DFT results

| compound | system | functional | remark | result |
|---|---|---|---|---|
| a-HfO2 (6.7 OH/nm²) | F atom (bonded to C, and to Hf of the surface) of intact adsorbed CH2F2, coverage 0.84 per nm² | HSE06 ΔSCF on r2SCAN+rVV10 geometries | its lab check passed, but had no case like this; one small patch, and a learned potential made the glass | F 1s binding energy (referenced to the vacuum level of the adsorbate-free surface, calibrated to one measured line) 692.68 eV |
| amorphous HfO2 between TiN(001) electrodes | added F atom (bonded to 2 Hf at 2.14 Å and 1 Ti at 2.17 Å; 2.0 Å into the amorphous HfO2 from the electrode's outer plane) at F on O's site (2.0 Å into the amorphous HfO2 from the electrode's outer plane) in a stack | LAK ΔSCF on r2SCAN geometries | atoms' shifts narrowly missed their lab check; one small model of the interface; the stack has a lower, rebuilt form; the oxide's binding energies are probably too high | F 1s BE (vs. EF, calibrated to one measured line) 687.27 eV |
| (001)-oriented monoclinic HfO2 between (001)-oriented Ti3AlC electrodes | added F atom (bonded to 1 Al at 1.90 Å and 4 Ti at 2.13 to 2.17 Å; 4.1 Å into the electrode from the electrode's outer plane) at interstitial F (4.1 Å into the electrode from the electrode's outer plane) in a stack | PBEsol ΔSCF on r2SCAN geometries | atoms' shifts narrowly missed their lab check; one small model of the interface; the stack's own moments are left out | F 1s BE (vs. EF, calibrated to one measured line) 687.42 eV |
| bare (0001)-oriented β-Si3N4 surface | F atom (in CHF; bonded to C) of reacted CHF3 (split into CHF (on N) and 2 × F (on Si)), coverage 0.67 per nm² | PBEsol ΔSCF on r2SCAN+rVV10 geometries | its lab check passed, but had no case like this; the surface is metastable, as it has a lower form; other products may be lower; less sure, as electrons probably drifted into a level that the hole pulls down | F 1s binding energy (referenced to the vacuum level of the adsorbate-free surface, calibrated to one measured line) 693.76 eV |
| α-cristobalite SiO2(101) surface with 4.9 single silanol groups per nm² | F atom (in F4W; bonded to W; one of 2 alike) of the adsorbed product of the step O-H* + O-WF5* → (O)2WF4* + HF (earlier: WF6 binds at O-H and loses F as HF), coverage 0.61 per nm² | r2SCAN ΔSCF on r2SCAN+rVV10 geometries | its lab check passed, but had no case like this; the product may have lower forms; less sure, as electrons probably drifted into a level that the hole pulls down | F 1s binding energy (referenced to the vacuum level of the adsorbate-free surface, calibrated to one measured line) 691.43 eV |
| p(2×1)-O/Mo(110) (0.5 ML, threefold hollow) | F atom (bonded to 3 Mo of the surface; one of 2 alike) of reacted ClF3 (split into Cl (on Mo) and 3 × F (on Mo)), coverage 0.89 per nm² | RPBE ΔSCF on r2SCAN+rVV10 geometries | its lab check passed, but had no case like this; other products may be lower | F 1s binding energy (referenced to the Fermi level, calibrated to one measured line) 684.47 eV |
| In0.5Ga0.5As(110)–Al2O3 interface structure | added F atom (bonded to 1 Al at 1.83 Å and 1 Ga at 2.02 Å with an angle of 147°; 0.3 Å into the amorphous Al2O3 from the interface) at a Ga dangling bond (backed by three As) with added F (charge 0; 0.6 Å into the In0.5Ga0.5As from the interface) in a stack | HSE06 ΔSCF | atoms' shifts narrowly missed their lab check; one small model of the interface; the alloy is an ordered stand-in | F 1s core-level energy below the In0.5Ga0.5As valence band maximum, with one-point calibration to experiment 685.17 eV |
| adsorbate-free Co (0001) facet | F atom (bonded to N; one of 3 alike) of intact adsorbed NF3, coverage 1.19 per nm² | RPBE ΔSCF on r2SCAN+rVV10 geometries | its lab check passed, but had no case like this; at best metastable, as a reacted form is lower | F 1s binding energy (referenced to the Fermi level, calibrated to one measured line) 685.75 eV |
| 2×1-reconstructed Si(100) slab with both atoms of every dimer singly F-terminated | surface F atom (bonded to Si of the adsorbate; 0.2 Å below the adsorbate-free surface's top heavy atom) beside reacted SiH3(NMe2) (split into C2H8FNSi (with F from the slab, with no bond to the surface) and H (on Si)), coverage 0.85 per nm² | HSE06 ΔSCF on r2SCAN+rVV10 geometries | its lab check passed, but had no case like this; other products may be lower | F 1s binding energy (referenced to the vacuum level of the adsorbate-free surface, calibrated to one measured line) 691.55 eV |
| clean GaN(10-10) | F atom (in C5HF6O2; bonded to C; F-C 1.34 Å; one of 3 alike) of reacted hexafluoroacetylacetone (enol) (split into C5HF6O2 (on Ga and N) and H (on N)), coverage 1.01 per nm² | HSE06 ΔSCF on r2SCAN+rVV10 geometries | its lab check passed, but had no case like this; other products may be lower | F 1s binding energy (referenced to the vacuum level of the adsorbate-free surface, calibrated to one measured line) 692.42 eV |
| 2×1-reconstructed Ge(100) slab with both atoms of every dimer singly H-terminated | F atom (bonded to Ge of the surface; accepting an H bond from F) of reacted F2 (split into HF (with H from the slab, with no bond to the surface) and F (on Ge)), coverage 0.78 per nm² | PBEsol ΔSCF on r2SCAN+rVV10 geometries | other products may be lower | F 1s binding energy (referenced to the vacuum level of the adsorbate-free surface, calibrated to one measured line) 689.37 eV |